Calculated properties

| compound | space group | functional | remark | result |
|---|---|---|---|---|
| triclinic CdPd₇BrF₁₅ | P1 | r²SCAN0 | - | volume 13.2 Å³/atom |
| CsSe3S3 | P1 | r²SCAN+rVV10 | - | volume 31.1 Å³/atom |
| CsScS2 | I-42d | DFT-r2SCAN | - | energy of formation -1.87 eV/atom |
| hexagonal Th₅Be₄Ga₂Ge₂Si₃(0001) surface | P-6m2 | PET-MAD, on structures that it relaxed and DFT didn't | on (0001), next to Ga | barrier to splitting gaseous H2 by a learned potential, which relaxed the structures 0.91 eV; transition-state energy for splitting H2 by a learned potential, which relaxed the structures 0.91 eV; energy of H2's fragments side by side by a learned potential, which relaxed the structures -0.21 eV |